Relaxed structures from a DFT study of these cases:
- RuO4 adsorbed on a full inhibitor layer of (dimethylamino)dimethyl(octyl)silane (bound by SiMe2(nOct)(NMe2) → SiC12H28N* + ½ H2; 1.9 per nm²) on bare Ru(0001)
- the reaction RuO4 → RuO3* + O* at a full inhibitor layer of (dimethylamino)dimethyl(octyl)silane (bound by SiMe2(nOct)(NMe2) → SiC12H28N* + ½ H2; 1.9 per nm²) on bare Ru(0001)
- RuO4 adsorbed on a full inhibitor layer of (dimethylamino)dimethyl(octyl)silane (bound by SiMe2(nOct)(NMe2) → SiC12H28N* + ½ H2; 1.9 per nm²), less one molecule per cell, on bare Ru(0001)
- the reaction RuO4 → RuO3* + O* at a full inhibitor layer of (dimethylamino)dimethyl(octyl)silane (bound by SiMe2(nOct)(NMe2) → SiC12H28N* + ½ H2; 1.9 per nm²), less one molecule per cell, on bare Ru(0001)

They can include metastable forms and reference structures, such as a clean host or a free molecule. Learned potentials proposed many of the starting structures, and made any amorphous part.

A slab (C36H84N3O4Ru101Si3), relaxed in r2SCAN+rVV10 with the first 50 atoms held:
231
Lattice="13.485 0 0 -6.7425 11.6784 0 0 0 30" pbc="T T F"
Ru 0 1.557 6
Ru 2.697 1.557 6
Ru 5.394 1.557 6
Ru 8.091 1.557 6
Ru 10.788 1.557 6
Ru -1.349 3.893 6
Ru 1.348 3.893 6
Ru 4.045 3.893 6
Ru 6.742 3.893 6
Ru 9.439 3.893 6
Ru -2.697 6.229 6
Ru 0 6.229 6
Ru 2.697 6.229 6
Ru 5.394 6.229 6
Ru 8.091 6.229 6
Ru -4.046 8.564 6
Ru -1.349 8.564 6
Ru 1.348 8.564 6
Ru 4.045 8.564 6
Ru 6.742 8.564 6
Ru -5.394 10.9 6
Ru -2.697 10.9 6
Ru 0 10.9 6
Ru 2.697 10.9 6
Ru 5.394 10.9 6
Ru 1.348 0.779 8.126
Ru 4.045 0.779 8.126
Ru 6.742 0.779 8.126
Ru 9.439 0.779 8.126
Ru 12.136 0.779 8.126
Ru 0 3.114 8.126
Ru 2.697 3.114 8.126
Ru 5.394 3.114 8.126
Ru 8.091 3.114 8.126
Ru 10.788 3.114 8.126
Ru -1.349 5.45 8.126
Ru 1.348 5.45 8.126
Ru 4.045 5.45 8.126
Ru 6.742 5.45 8.126
Ru 9.439 5.45 8.126
Ru -2.697 7.786 8.126
Ru 0 7.786 8.126
Ru 2.697 7.786 8.126
Ru 5.394 7.786 8.126
Ru 8.091 7.786 8.126
Ru -4.046 10.121 8.126
Ru -1.349 10.121 8.126
Ru 1.348 10.121 8.126
Ru 4.045 10.121 8.126
Ru 6.742 10.121 8.126
Ru 5.404 1.558 10.226
Ru 10.789 1.559 10.245
Ru 1.34 3.885 10.246
Ru -0.009 6.209 10.237
Ru 2.695 6.225 10.226
Ru 8.085 6.225 10.246
Ru 4.057 8.548 10.198
Ru 1.359 8.571 10.229
Ru 6.733 8.555 10.247
Ru -5.395 10.905 10.249
Ru -2.682 10.902 10.25
Ru 5.393 10.891 10.236
Ru -0.007 1.567 10.285
Ru 2.71 1.557 10.259
Ru 8.094 1.566 10.272
Ru -1.336 3.893 10.261
Ru 4.037 3.899 10.258
Ru 6.741 3.897 10.256
Ru 9.433 3.892 10.263
Ru -2.703 6.234 10.261
Ru 5.393 6.245 10.27
Ru -4.051 8.554 10.261
Ru -1.364 8.58 10.268
Ru -0.013 10.899 10.269
Ru 2.691 10.889 10.253
Ru 12.118 0.706 12.31
Ru 1.357 0.775 12.297
Ru 4.007 0.789 12.317
Ru 6.746 0.786 12.311
Ru 9.434 0.754 12.301
Ru 2.711 3.133 12.295
Ru 5.365 3.146 12.281
Ru 8.086 3.148 12.317
Ru 10.766 3.131 12.292
Ru 4.078 5.427 12.3
Ru 6.722 5.432 12.3
Ru -1.405 5.454 12.294
Ru 9.443 5.457 12.298
Ru -2.718 7.755 12.301
Ru 0.014 7.778 12.292
Ru 2.65 7.751 12.306
Ru 8.088 7.766 12.305
Ru -4.062 10.104 12.267
Ru 1.34 10.139 12.288
Ru 4.015 10.13 12.288
Ru 6.795 10.121 12.263
Ru -0.021 3.081 12.418
Ru 5.361 7.838 12.39
Ru -1.365 10.127 12.412
Ru 1.29 5.458 12.469
C 1.499 7.01 13.803
H 0.448 7.475 14.063
C 4.291 11.187 14.097
H 11.923 0.185 14.272
H 7.047 0.783 14.342
C 3.428 0.748 14.356
H 10.156 0.04 14.517
H 7.938 3.42 14.512
H 7.499 7.608 14.503
H 2.543 0.146 14.623
N -0.234 3.104 14.641
H 3.261 1.768 14.719
H 11.266 2.376 14.667
H -2.077 4.151 14.667
Si 0.73 4.68 14.668
H -2.33 8.188 14.688
N 5.48 8.273 14.666
H 7.304 9.388 14.657
N -1.492 10.135 14.724
H 6.045 2.175 14.812
H 1.91 6.974 14.816
H -3.521 9.507 14.835
H 0.607 10.28 14.914
H 1.331 1.745 15.047
H 3.146 4.872 15.031
H 5.584 6.195 15.02
C 6.917 8.419 14.991
C -1.638 3.228 15.053
H 3.961 6.881 15.15
C -2.529 9.17 15.148
C 6.383 1.188 15.156
H 2.261 8.854 15.207
Si 4.85 0.119 15.339
H -0.066 8.675 15.254
Si 4.568 9.753 15.307
H -0.283 1.116 15.35
H 9.18 1.517 15.381
C 0.349 2.002 15.419
H 9.369 3.962 15.357
H -1.244 6.115 15.402
C 5.011 7.056 15.373
C -0.226 9.743 15.373
H 2.63 3.289 15.471
C 8.396 3.496 15.526
C 2.364 4.344 15.588
H 7.529 5.416 15.874
C -0.328 5.725 15.853
C 2.92 9.227 15.984
C 8.585 2.1 16.096
H -1.735 3.227 16.148
H 7.091 8.325 16.069
H 0.238 6.573 16.243
H -2.534 9.037 16.237
H 6.477 4.08 16.3
C 7.514 4.427 16.347
C 7.288 1.35 16.384
H 2.454 10.109 16.433
H 0.426 2.283 16.478
H 5.153 7.155 16.457
H -0.245 9.952 16.451
H 6.511 10.796 16.479
H 11.193 0.658 16.721
H -0.614 5.12 16.72
H 7.533 0.372 16.81
H 3.024 8.475 16.77
C 5.517 10.443 16.773
H 9.175 2.153 17.017
H 4.608 4.689 16.996
O -4.874 10.055 16.957
C 2.466 4.711 17.068
C 4.433 0.033 17.169
H 6.728 1.882 17.159
H 2.316 5.791 17.188
H 3.356 0.14 17.304
H 9.427 6.08 17.437
H 5.701 9.637 17.497
C 4.744 11.577 17.458
H 3.893 3.209 17.606
H 1.663 4.235 17.642
H 10.083 4.457 17.571
H 4.924 0.844 17.711
C 3.817 4.303 17.651
H -2.024 10.777 17.658
C 7.936 4.576 17.808
H 3.806 11.19 17.873
C 9.339 5.142 17.997
H -0.354 1.097 18.166
O 7.543 7.826 18.195
H 7.863 3.611 18.324
H 7.228 5.246 18.307
Ru -4.82 9.113 18.394
O -3.23 8.5 18.549
C 12.253 0.591 18.582
H 10.831 2.21 18.6
H 5.198 6.545 18.551
H 3.475 6.831 18.758
H -1.325 4.128 18.928
H 0.202 3.271 19.083
C 4.08 4.785 19.077
H 3.655 9.063 19.148
C 4.331 6.287 19.173
C 11.362 1.58 19.328
H 5.903 11.522 19.28
H 1.235 5.741 19.373
H -0.39 6.427 19.353
H 4.955 4.26 19.477
C 9.653 5.391 19.465
H -2.853 5.854 19.598
C -0.655 3.649 19.654
H 3.238 4.507 19.723
O -5.266 10.058 19.74
H 10.584 1.011 19.851
H 8.91 6.06 19.905
H 9.637 4.455 20.032
C 0.365 5.962 19.994
H 5.879 8.423 20.09
C 3.864 9.183 20.214
C -1.404 2.494 20.316
H 4.137 10.227 20.376
C 4.6 6.767 20.593
C -0.184 4.702 20.653
H 0.669 6.701 20.738
C 4.973 8.246 20.681
H 2.933 8.993 20.755
H -0.716 1.907 20.935
H 11.343 2.923 21.003
H 5.413 6.167 21.018
H 3.716 6.573 21.215
H 0.573 4.265 21.314
H -1.029 4.972 21.295
H 5.232 8.487 21.716

A slab (C36H84N3O4Ru101Si3), relaxed in r2SCAN+rVV10 with the first 50 atoms held:
231
Lattice="13.485 0 0 -6.7425 11.6784 0 0 0 30" pbc="T T F"
Ru 0 1.557 6
Ru 2.697 1.557 6
Ru 5.394 1.557 6
Ru 8.091 1.557 6
Ru 10.788 1.557 6
Ru -1.349 3.893 6
Ru 1.348 3.893 6
Ru 4.045 3.893 6
Ru 6.742 3.893 6
Ru 9.439 3.893 6
Ru -2.697 6.229 6
Ru 0 6.229 6
Ru 2.697 6.229 6
Ru 5.394 6.229 6
Ru 8.091 6.229 6
Ru -4.046 8.564 6
Ru -1.349 8.564 6
Ru 1.348 8.564 6
Ru 4.045 8.564 6
Ru 6.742 8.564 6
Ru -5.394 10.9 6
Ru -2.697 10.9 6
Ru 0 10.9 6
Ru 2.697 10.9 6
Ru 5.394 10.9 6
Ru 1.348 0.779 8.126
Ru 4.045 0.779 8.126
Ru 6.742 0.779 8.126
Ru 9.439 0.779 8.126
Ru 12.136 0.779 8.126
Ru 0 3.114 8.126
Ru 2.697 3.114 8.126
Ru 5.394 3.114 8.126
Ru 8.091 3.114 8.126
Ru 10.788 3.114 8.126
Ru -1.349 5.45 8.126
Ru 1.348 5.45 8.126
Ru 4.045 5.45 8.126
Ru 6.742 5.45 8.126
Ru 9.439 5.45 8.126
Ru -2.697 7.786 8.126
Ru 0 7.786 8.126
Ru 2.697 7.786 8.126
Ru 5.394 7.786 8.126
Ru 8.091 7.786 8.126
Ru -4.046 10.121 8.126
Ru -1.349 10.121 8.126
Ru 1.348 10.121 8.126
Ru 4.045 10.121 8.126
Ru 6.742 10.121 8.126
Ru 5.403 1.562 10.216
Ru 10.78 1.557 10.248
Ru 1.341 3.884 10.244
Ru -0.007 6.207 10.237
Ru 2.699 6.226 10.229
Ru 1.361 8.568 10.225
Ru 4.061 8.564 10.226
Ru -5.395 10.898 10.237
Ru -2.679 10.898 10.248
Ru 2.694 10.895 10.246
Ru 5.379 10.902 10.219
Ru -0.015 1.565 10.282
Ru 2.706 1.569 10.257
Ru 8.088 1.559 10.254
Ru -1.334 3.9 10.259
Ru 4.036 3.895 10.265
Ru 6.744 3.892 10.258
Ru 9.432 3.891 10.26
Ru -2.698 6.229 10.257
Ru 5.392 6.238 10.265
Ru 8.084 6.223 10.253
Ru -4.048 8.547 10.253
Ru -1.364 8.58 10.264
Ru 6.743 8.551 10.257
Ru -0.015 10.9 10.268
Ru 12.086 0.744 12.307
Ru 1.393 0.784 12.289
Ru 4.008 0.767 12.317
Ru 6.749 0.787 12.296
Ru 9.402 0.778 12.291
Ru 2.719 3.144 12.307
Ru 5.367 3.121 12.289
Ru 8.092 3.114 12.315
Ru 10.765 3.12 12.291
Ru 4.078 5.413 12.302
Ru 6.735 5.414 12.299
Ru 9.433 5.448 12.299
Ru -1.401 5.458 12.298
Ru -2.713 7.748 12.299
Ru 0.018 7.776 12.287
Ru 2.645 7.761 12.308
Ru 8.108 7.759 12.3
Ru -4.057 10.133 12.275
Ru 4.041 10.114 12.337
Ru 6.728 10.131 12.27
Ru 1.376 10.16 12.288
Ru -0.019 3.067 12.424
Ru 5.4 7.777 12.399
Ru -1.341 10.116 12.404
Ru 1.3 5.456 12.48
C 1.477 7.032 13.802
C 5.334 10.715 13.967
C -3.788 11.643 14.002
H 0.407 7.49 14.052
H 6.487 10.539 14.088
H -4.08 10.539 14.162
H 11.96 0.081 14.356
H 2.091 0.488 14.451
H 6.468 1.118 14.526
H -2.188 3.928 14.505
H 7.46 6.941 14.62
N -0.253 3.044 14.658
Si 0.699 4.628 14.651
N 5.588 7.933 14.712
N -1.47 10.085 14.719
H 11.311 2.175 14.833
H 8.041 2.955 14.815
H 1.856 7.015 14.829
H -1.737 7.989 14.766
H 7.577 8.71 14.791
H -3.244 8.9 14.924
H 2.496 9.033 14.915
C -1.669 3.124 15.049
H 5.306 5.858 14.978
H 0.508 10.832 14.953
H 5.261 2.251 15.052
H 3.052 4.989 15.144
H 3.834 6.838 15.096
C 7.015 7.825 15.103
H 0.342 9.081 15.077
C -2.192 8.883 15.205
Si -2.332 11.609 15.205
H -0.1 1.026 15.293
C 5.711 1.285 15.32
H 1.415 1.938 15.325
H 2.738 3.315 15.324
C 4.889 6.8 15.35
Si 4.889 9.501 15.322
C -0.125 10.03 15.33
H -1.367 5.891 15.415
C 0.348 2 15.498
C 2.328 4.3 15.588
C -0.381 5.659 15.825
C 3.093 9.373 15.758
C 8.216 3.058 15.903
H 7.816 5.157 15.927
H 9.288 3.259 16
H 6.383 4.159 16.038
H 2.748 10.375 16.031
H 8.44 0.935 16.06
H -1.775 3.331 16.122
H 0.088 6.602 16.109
H 7.129 7.706 16.187
H -2.138 8.805 16.296
C 7.413 4.254 16.401
H 5.009 6.828 16.442
H -0.185 10.088 16.425
C 7.907 1.735 16.594
H 0.183 2.234 16.557
H 2.938 8.719 16.622
H 11.553 0.304 16.681
C 6.425 1.365 16.684
H -0.535 5.093 16.75
H 6.816 10.267 16.688
C 5.762 10.034 16.895
H -3.912 10.673 16.885
C -3.101 11.405 16.897
C 2.315 4.503 17.103
H 4.463 4.658 17.13
H 6.357 0.416 17.22
H 3.216 0.687 17.21
H 5.894 2.088 17.309
H 2.009 5.534 17.311
O -4.25 8.259 17.365
C 5.071 11.274 17.484
H 8.319 1.748 17.61
H 1.555 3.873 17.578
H 5.776 9.226 17.636
H -2.401 11.101 17.679
H 3.845 3.146 17.76
C 3.671 4.23 17.756
C 7.391 4.445 17.915
H 4.115 10.984 17.934
H 11.652 2.17 17.993
H 0.165 0.524 18.086
H 6.769 5.314 18.154
H 9.228 5.545 18.163
H 9.421 3.812 18.326
H 6.9 3.588 18.392
C 12.653 0.348 18.509
C 8.751 4.645 18.572
H 4.713 6.662 18.637
H -1.435 4.376 18.746
H 2.957 6.725 18.745
C 12.027 1.68 18.903
Ru 8.588 8.435 18.945
H 0.436 2.681 19.023
O 7.068 7.643 18.989
H 2.852 8.987 19.049
C 3.808 4.786 19.173
C 3.852 6.312 19.222
H -0.952 6.796 19.259
O -5.105 10.096 19.271
H 6.083 11.396 19.388
H 11.141 1.514 19.529
C -0.5 2.64 19.598
H 4.728 4.397 19.624
H 0.819 5.06 19.632
C -1.07 4.046 19.729
H 2.984 4.419 19.796
C 8.612 4.758 20.085
O -3.837 7.749 20.085
H 5.082 8.641 20.143
C 2.992 9.177 20.116
H 3.147 10.251 20.239
C -0.082 5.079 20.255
H 7.901 5.545 20.345
C -0.662 6.486 20.267
H -1.955 4.022 20.374
H 8.24 3.82 20.507
H -0.223 2.25 20.584
H 9.558 5 20.567
C 3.976 6.869 20.634
H 0.057 7.214 20.648
H 2.057 8.917 20.621
C 4.164 8.385 20.685
H -1.56 6.546 20.886
H 4.831 6.391 21.126
H 3.086 6.589 21.214
H 0.24 4.795 21.263
H 4.328 8.686 21.724

A slab (C36H84N3Ru100Si3), relaxed in r2SCAN+rVV10 with the first 50 atoms held:
226
Lattice="13.485 0 0 -6.7425 11.6784 0 0 0 30" pbc="T T F"
Ru 0 1.557 6
Ru 2.697 1.557 6
Ru 5.394 1.557 6
Ru 8.091 1.557 6
Ru 10.788 1.557 6
Ru -1.349 3.893 6
Ru 1.348 3.893 6
Ru 4.045 3.893 6
Ru 6.742 3.893 6
Ru 9.439 3.893 6
Ru -2.697 6.229 6
Ru 0 6.229 6
Ru 2.697 6.229 6
Ru 5.394 6.229 6
Ru 8.091 6.229 6
Ru -4.046 8.564 6
Ru -1.349 8.564 6
Ru 1.348 8.564 6
Ru 4.045 8.564 6
Ru 6.742 8.564 6
Ru -5.394 10.9 6
Ru -2.697 10.9 6
Ru 0 10.9 6
Ru 2.697 10.9 6
Ru 5.394 10.9 6
Ru 1.348 0.779 8.126
Ru 4.045 0.779 8.126
Ru 6.742 0.779 8.126
Ru 9.439 0.779 8.126
Ru 12.136 0.779 8.126
Ru 0 3.114 8.126
Ru 2.697 3.114 8.126
Ru 5.394 3.114 8.126
Ru 8.091 3.114 8.126
Ru 10.788 3.114 8.126
Ru -1.349 5.45 8.126
Ru 1.348 5.45 8.126
Ru 4.045 5.45 8.126
Ru 6.742 5.45 8.126
Ru 9.439 5.45 8.126
Ru -2.697 7.786 8.126
Ru 0 7.786 8.126
Ru 2.697 7.786 8.126
Ru 5.394 7.786 8.126
Ru 8.091 7.786 8.126
Ru -4.046 10.121 8.126
Ru -1.349 10.121 8.126
Ru 1.348 10.121 8.126
Ru 4.045 10.121 8.126
Ru 6.742 10.121 8.126
Ru 5.402 1.56 10.216
Ru 10.782 1.557 10.245
Ru 1.341 3.885 10.246
Ru -0.007 6.209 10.238
Ru 2.698 6.227 10.23
Ru 1.361 8.566 10.226
Ru 4.062 8.564 10.227
Ru -5.394 10.897 10.238
Ru 2.695 10.893 10.245
Ru 5.379 10.903 10.218
Ru -0.014 1.565 10.283
Ru 2.708 1.569 10.258
Ru 8.086 1.557 10.251
Ru -1.333 3.901 10.258
Ru 4.035 3.896 10.263
Ru 6.744 3.893 10.257
Ru 9.432 3.891 10.256
Ru -2.698 6.229 10.256
Ru 5.392 6.238 10.266
Ru 8.084 6.224 10.251
Ru -4.048 8.548 10.251
Ru -1.363 8.58 10.264
Ru 6.744 8.553 10.256
Ru -2.679 10.898 10.251
Ru -0.016 10.899 10.267
Ru 12.085 0.747 12.306
Ru 1.39 0.787 12.287
Ru 4.011 0.767 12.326
Ru 6.75 0.781 12.292
Ru 9.4 0.776 12.288
Ru 2.723 3.145 12.308
Ru 5.367 3.119 12.288
Ru 8.09 3.108 12.31
Ru 10.763 3.122 12.286
Ru 4.08 5.412 12.302
Ru 6.734 5.417 12.299
Ru 9.433 5.45 12.3
Ru -1.405 5.458 12.3
Ru -2.717 7.745 12.295
Ru 0.015 7.78 12.294
Ru 2.647 7.762 12.312
Ru 8.111 7.759 12.295
Ru -4.055 10.128 12.28
Ru 4.041 10.114 12.338
Ru 6.729 10.13 12.273
Ru 1.373 10.163 12.288
Ru -0.019 3.068 12.422
Ru 5.401 7.775 12.398
Ru -1.34 10.116 12.41
Ru 1.301 5.458 12.489
C 1.476 7.042 13.807
C 5.337 10.727 13.972
C -3.782 11.643 14.02
H 0.404 7.506 14.055
H 6.493 10.553 14.086
H -4.087 10.536 14.157
H 11.961 0.101 14.342
H 2.081 0.489 14.438
H 6.385 1.124 14.602
H -2.167 3.93 14.555
Si 0.698 4.631 14.64
H 7.831 2.736 14.671
N -0.239 3.04 14.671
H 7.451 6.968 14.69
H 11.324 2.171 14.816
H 1.849 7.026 14.837
H -1.726 7.989 14.845
N 5.583 7.955 14.764
H 7.563 8.731 14.788
N -1.491 10.084 14.784
H -3.246 8.876 14.932
H 2.495 9.041 14.944
H 5.291 5.882 15.025
H 0.482 10.839 14.997
H 5.186 2.245 15.132
C -1.65 3.109 15.069
H 3.826 6.867 15.129
C 7.008 7.861 15.148
H 0.326 9.09 15.134
H 7.477 4.941 15.213
H 3.031 5.027 15.192
Si -2.364 11.599 15.25
H -0.058 1.015 15.268
H 1.443 1.949 15.326
H 2.751 3.344 15.263
C -2.205 8.879 15.261
Si 4.881 9.531 15.323
C 5.654 1.292 15.414
H -1.357 5.897 15.425
C 4.878 6.825 15.396
C -0.145 10.037 15.388
C 0.374 1.993 15.493
H 9.23 3.152 15.619
C 2.319 4.3 15.59
C 8.151 2.991 15.699
C -0.375 5.653 15.838
C 3.087 9.419 15.775
H 9.43 6.104 15.987
H 2.738 10.433 15.993
C 7.456 4.284 16.093
H 0.104 6.59 16.13
H 8.412 0.926 16.156
H -1.746 3.272 16.151
H 7.126 7.785 16.238
H 6.397 4.082 16.284
H -2.174 8.815 16.357
H 4.981 6.85 16.492
H -0.195 10.104 16.485
C 7.884 1.785 16.591
H 0.199 2.206 16.557
H 11.585 0.344 16.705
H 2.924 8.805 16.667
H 6.812 10.303 16.686
C 6.403 1.418 16.756
H -0.536 5.075 16.755
H 10.176 4.787 16.859
C 5.762 10.068 16.909
H -3.942 10.598 16.918
C -3.153 11.354 16.944
C 9.454 5.603 16.965
C 2.316 4.399 17.115
H 4.463 4.418 17.1
H 3.126 0.62 17.249
H 6.354 0.489 17.331
C 8.073 5.03 17.273
H 5.901 2.168 17.376
H 2.071 5.429 17.4
C 5.082 11.308 17.505
H 8.324 1.941 17.584
H 3.763 2.906 17.63
H 1.526 3.779 17.555
H 7.407 5.855 17.557
C 3.661 3.993 17.716
H 5.784 9.26 17.653
H -2.444 11.077 17.728
H -2.533 6.926 17.816
H 4.118 11.028 17.943
C -3.541 6.568 18.034
H 0.173 0.556 18.121
H 11.696 2.209 18.053
H -4.199 7.439 18.109
H 8.141 4.381 18.156
C 12.663 0.365 18.544
H 3.398 6.487 18.724
H -1.278 4.419 18.833
H 5.114 6.14 18.797
C 12.034 1.691 18.96
H 9.968 6.089 19.016
H 3.689 8.722 19.067
H 0.454 2.652 19.195
C 3.869 4.431 19.164
C 4.153 5.925 19.284
H 6.085 11.402 19.418
H 11.128 1.508 19.549
H -0.727 6.813 19.53
H 4.706 3.877 19.603
C -0.511 2.62 19.719
C -1.046 4.043 19.838
H 2.986 4.171 19.76
H 0.886 4.958 19.971
C 3.699 8.87 20.148
H 4.001 9.903 20.331
H -2 4.04 20.382
H 5.646 7.994 20.431
C -0.068 4.999 20.509
C -0.562 6.438 20.543
H 2.673 8.753 20.507
H -0.298 2.214 20.714
C 4.199 6.43 20.72
C 4.636 7.888 20.844
H 0.158 7.098 21.031
H -1.51 6.521 21.081
H 3.208 6.306 21.177
H 4.883 5.799 21.298
H 0.141 4.651 21.527
H 4.71 8.151 21.903

A slab (C36H84N3Ru100Si3), relaxed in r2SCAN+rVV10 with the first 50 atoms held:
226
Lattice="13.485 0 0 -6.7425 11.6784 0 0 0 30" pbc="T T F"
Ru 0 1.557 6
Ru 2.697 1.557 6
Ru 5.394 1.557 6
Ru 8.091 1.557 6
Ru 10.788 1.557 6
Ru -1.349 3.893 6
Ru 1.348 3.893 6
Ru 4.045 3.893 6
Ru 6.742 3.893 6
Ru 9.439 3.893 6
Ru -2.697 6.229 6
Ru 0 6.229 6
Ru 2.697 6.229 6
Ru 5.394 6.229 6
Ru 8.091 6.229 6
Ru -4.046 8.564 6
Ru -1.349 8.564 6
Ru 1.348 8.564 6
Ru 4.045 8.564 6
Ru 6.742 8.564 6
Ru -5.394 10.9 6
Ru -2.697 10.9 6
Ru 0 10.9 6
Ru 2.697 10.9 6
Ru 5.394 10.9 6
Ru 1.348 0.779 8.126
Ru 4.045 0.779 8.126
Ru 6.742 0.779 8.126
Ru 9.439 0.779 8.126
Ru 12.136 0.779 8.126
Ru 0 3.114 8.126
Ru 2.697 3.114 8.126
Ru 5.394 3.114 8.126
Ru 8.091 3.114 8.126
Ru 10.788 3.114 8.126
Ru -1.349 5.45 8.126
Ru 1.348 5.45 8.126
Ru 4.045 5.45 8.126
Ru 6.742 5.45 8.126
Ru 9.439 5.45 8.126
Ru -2.697 7.786 8.126
Ru 0 7.786 8.126
Ru 2.697 7.786 8.126
Ru 5.394 7.786 8.126
Ru 8.091 7.786 8.126
Ru -4.046 10.121 8.126
Ru -1.349 10.121 8.126
Ru 1.348 10.121 8.126
Ru 4.045 10.121 8.126
Ru 6.742 10.121 8.126
Ru 5.404 1.559 10.221
Ru 10.789 1.558 10.245
Ru 1.338 3.884 10.247
Ru -0.011 6.21 10.236
Ru 2.696 6.227 10.228
Ru 8.083 6.222 10.243
Ru 1.359 8.568 10.227
Ru 4.059 8.551 10.206
Ru 6.734 8.557 10.247
Ru -5.398 10.904 10.245
Ru 5.387 10.893 10.234
Ru -0.007 1.566 10.291
Ru 2.711 1.559 10.262
Ru 8.089 1.561 10.268
Ru -1.337 3.893 10.259
Ru 4.036 3.898 10.257
Ru 6.739 3.897 10.254
Ru 9.432 3.89 10.259
Ru -2.702 6.231 10.256
Ru 5.394 6.244 10.272
Ru -4.049 8.556 10.259
Ru -1.363 8.58 10.265
Ru -2.68 10.906 10.252
Ru -0.015 10.9 10.266
Ru 2.693 10.888 10.253
Ru 12.12 0.705 12.313
Ru 1.361 0.773 12.299
Ru 4.006 0.78 12.327
Ru 6.743 0.786 12.304
Ru 9.408 0.769 12.295
Ru 2.716 3.139 12.296
Ru 5.369 3.135 12.286
Ru 8.078 3.133 12.309
Ru 10.755 3.127 12.292
Ru 4.08 5.426 12.299
Ru 6.728 5.426 12.302
Ru 9.434 5.45 12.3
Ru -1.408 5.452 12.295
Ru -2.72 7.749 12.296
Ru 0.015 7.781 12.293
Ru 2.651 7.758 12.307
Ru 8.097 7.764 12.296
Ru -4.063 10.094 12.265
Ru 4.019 10.133 12.304
Ru 6.794 10.117 12.259
Ru 1.337 10.153 12.291
Ru -0.027 3.08 12.422
Ru 5.387 7.833 12.396
Ru -1.363 10.119 12.417
Ru 1.289 5.462 12.473
C 1.495 7.026 13.803
H 0.428 7.467 14.061
C 4.395 11.149 14.138
H 12.031 0.156 14.261
C 3.256 0.547 14.313
H 6.767 0.927 14.545
H -4.364 11.57 14.487
H 10.269 0.015 14.557
H -2.085 4.203 14.649
H 7.519 7.444 14.632
H 3.007 1.532 14.719
H 11.233 2.43 14.701
N -0.254 3.122 14.664
Si 0.761 4.661 14.654
H -2.142 8.046 14.699
N 5.551 8.229 14.735
H 1.903 7.006 14.818
H 7.437 9.217 14.754
N -1.491 10.062 14.765
H 7.471 3.342 14.889
H -3.444 9.233 14.893
H 3.141 4.95 14.986
H 5.547 6.143 15.04
H 0.578 10.456 14.969
H 5.66 2.165 15.069
C -1.658 3.285 15.065
H 2.781 3.285 15.113
H 3.953 6.901 15.112
C 6.983 8.285 15.103
H 1.292 1.774 15.17
H 9.17 3.567 15.153
H 0.109 8.77 15.228
H 2.374 8.896 15.218
C -2.418 8.992 15.188
Si 4.683 9.735 15.34
H -0.336 1.15 15.403
C 6.081 1.199 15.379
C 4.998 7.023 15.389
C -0.184 9.802 15.399
Si -2.087 11.662 15.362
C 0.292 2.038 15.485
C 2.436 4.264 15.471
H -1.129 6.105 15.554
H 8.83 1.301 15.664
C 8.233 3.361 15.682
C -0.192 5.696 15.941
C 3.014 9.261 16.019
H 7.561 5.369 16.052
H -1.759 3.318 16.16
H 7.118 8.201 16.19
C 8.301 1.986 16.341
H 0.407 6.528 16.317
H -2.381 8.839 16.275
H 2.551 10.161 16.432
H 0.313 2.342 16.541
H 5.086 7.088 16.483
H -0.228 9.956 16.487
H 6.641 10.81 16.473
C 6.933 1.366 16.645
C 7.956 4.526 16.631
H 9.955 5.299 16.627
H 4.77 4.398 16.696
H 11.249 0.551 16.81
H -0.432 5.063 16.801
H 3.063 8.512 16.814
C 5.678 10.404 16.81
C 2.636 4.363 16.98
H 7.096 0.4 17.136
C -2.684 11.405 17.134
H 4.138 2.856 17.218
H -3.595 10.803 17.168
H 8.898 2.033 17.26
H 2.448 5.395 17.296
H 6.386 1.98 17.37
C 4.048 3.936 17.383
H 7.174 4.254 17.352
C 9.205 4.993 17.37
H 1.906 3.75 17.523
H 5.922 9.599 17.516
C 4.876 11.491 17.534
H 3.818 0.702 17.567
H 8.503 6.981 17.775
H -1.944 10.938 17.79
H 9.651 4.157 17.925
H 3.979 11.043 17.976
H -0.25 1.07 18.203
C 8.958 6.15 18.329
H -2.505 6.928 18.268
H 5.607 6.023 18.378
H 10.948 2.173 18.547
C 12.364 0.564 18.633
H 3.9 6.361 18.603
C 4.431 4.286 18.82
H -1.096 4.085 18.885
C 4.735 5.77 18.996
C -3.25 6.624 19.01
H 5.313 3.708 19.122
H 8.222 5.849 19.083
H 4.168 8.56 19.054
H 0.352 3.138 19.174
H 0.182 6.253 19.237
C 11.441 1.568 19.319
H 6.015 11.533 19.371
H 3.625 3.987 19.502
H 1.677 5.377 19.554
H -2.806 5.822 19.606
C -0.514 3.589 19.673
H -3.43 7.472 19.673
H 10.64 1.011 19.819
C 0.766 5.761 20.019
H 6.356 7.808 19.992
C 4.371 8.638 20.124
C -1.379 2.511 20.318
H 4.678 9.668 20.32
C 5.016 6.184 20.434
C 5.439 7.646 20.572
C -0.033 4.639 20.669
H 1.059 6.52 20.748
H 3.429 8.464 20.651
H 5.803 5.541 20.843
H 11.325 3.007 20.905
H -0.78 1.935 21.035
H 4.122 6.004 21.045
H -0.904 5.061 21.183
H 0.57 4.153 21.444
H 5.7 7.845 21.616
